Calculated properties

lithium barium nitride (LiBaN) (space group Pnma)
functional: r2SCAN+rVV10, from the elastic constants
longitudinal sound velocity v_l (polycrystalline average): 3.52 km/s
transverse elastic wave velocity v_t of the polycrystalline material: 1.50 km/s
Θ_D (elastic): 174 K

Cs6ZnTl6Ge6 (space group R-3)
functional: r2SCAN, from the elastic constants
longitudinal sound velocity v_l (polycrystalline average): 1.59 km/s
transverse elastic wave velocity v_t of the polycrystalline material: 0.86 km/s
Θ_D (elastic): 77 K

zinc thorium nitride (ZnThN₂) (space group R3̄m)
functional: r2SCAN, from the elastic constants
longitudinal sound velocity v_l (polycrystalline average): 4.96 km/s
transverse elastic wave velocity v_t of the polycrystalline material: 2.24 km/s
Θ_D (elastic): 269 K

GeSi₄Sn (space group P3̄m1)
functional: r2SCAN, from the elastic constants
longitudinal sound velocity v_l (polycrystalline average): 6.42 km/s
transverse elastic wave velocity v_t of the polycrystalline material: 3.86 km/s
Θ_D (elastic): 446 K

As₂Be₃Li₃P (space group P4/nmm)
functional: r2SCAN, from the elastic constants
longitudinal sound velocity v_l (polycrystalline average): 6.10 km/s
transverse elastic wave velocity v_t of the polycrystalline material: 3.64 km/s
Θ_D (elastic): 490 K

Al₄GeO₈ (space group P4̄m2)
functional: r2SCAN, from the elastic constants
longitudinal sound velocity v_l (polycrystalline average): 9.45 km/s
transverse elastic wave velocity v_t of the polycrystalline material: 5.53 km/s
Θ_D (elastic): 870 K

potassium sodium nickel oxide (KNaNi₂O₄) (space group P1)
functional: r2SCAN+U, from the elastic constants
longitudinal sound velocity v_l (polycrystalline average): 4.78 km/s
transverse elastic wave velocity v_t of the polycrystalline material: 2.33 km/s
Θ_D (elastic): 295 K

lanthanum copper oxide (LaCuO₂) (space group P6₃/mmc)
functional: r2SCAN, from the elastic constants
longitudinal sound velocity v_l (polycrystalline average): 5.17 km/s
transverse elastic wave velocity v_t of the polycrystalline material: 2.22 km/s
Θ_D (elastic): 274 K